{"compound": "monoclinic PdTa₂Ge₂", "space_group": "C2/m", "method": "DFT (r2SCAN)", "mean Pd-site bond distance (CN = 4) [Å]": 2.453}
{"compound": "monoclinic Pd₂GaS₃", "space_group": "Cm", "method": "DFT (r2SCAN)", "mean Pd-site bond distance (CN = 4) [Å]": 2.420}